Computed values

B3LYP-D4/C-PCM predicts that the intermediate in the aqueous cleavage of the Si-N bond of Si(NH2)3-NHCH3 (a cluster model of SiCN) by HF2⁻ (3 further explicit waters, etchant at 1 mol/L, associative path; at this point: adduct) has a Si-N distance (bond to the leaving group) of 2.029 Å, a Si-F distance (new bond) of 1.728 Å and an angle between the new bond and the bond to the leaving group of 177 degrees.